Calculated properties

crystal  symmetry  method  remark  mixing enthalpy with respect to Fm-3m NiSn$_{2}$ and Fm-3m NiIn$_{2}$ [meV per atom]
Ni4In5Sn3  P-43m  DFT (LDA)  doubtful  -21.24